Crystal & Case & Theory & Shortest bond length from Zn to the ligand's O [Å] & Longest bond length from Zn to the ligand's O [Å] & Bond length from Zn to hydroxide [Å] & Shortest bond length from Zn to water [Å] & Longest bond length from Zn to water [Å] \\
\hline
aqueous [Zn(NO3)(OH)(H2O)3] complex & distorted octahedral, singlet, ligand bound by 2 O; ligand, in any protonation state: nitrate & B3LYP-D4/C-PCM with no outer waters & 2.283 & 2.292 & 1.924 & 2.127 & 2.177 \\